Simulation summary

formula	system	theory	remark	result
(-111) face of β-ZrF4	ligand transfer F* + TiCl4 → Cl* + TiFCl3, which hands Cl to a top Zr atom (originally bonded to 6 F), 1.80 nm² cell	transition-state theory on rev-vdW-DF2//r²SCAN+rVV10	r2SCAN+rVV10 missed its lab check on barriers; a higher saddle may lie on the way; the products lie above the transition state	log10 of the rate of crossing the barrier in s⁻¹ (from the gas at 1 Torr, per free site, 150 °C) 0.5; log10 of the rate of crossing the barrier in s⁻¹ (from the gas at 1 Torr, per free site, 250 °C) 0.6; log10 of the rate of crossing the barrier in s⁻¹ (from the gas at 1 Torr, per free site, 350 °C) 0.6; log10 of the rate constant of crossing the barrier in s⁻¹ (from the adsorbed state, 150 °C) 8.7; log10 of the rate constant of crossing the barrier in s⁻¹ (from the adsorbed state, 250 °C) 9.3; log10 of the rate constant of crossing the barrier in s⁻¹ (from the adsorbed state, 350 °C) 9.8
Ge(100)-(2×1), with one SH and one H on each dimer, and every SH on the same side of the row	band of the Ge-S stretch of SH bonded to Ge (3 modes per cell) at the reacting site before the step S-H* + Hf(NMe2)4 → S-Hf(NMe2)3* + HNMe2, 1.3 nm² cell	DFT (PBEsol)	-	harmonic wavenumber (intensity-weighted mean) 370 cm-1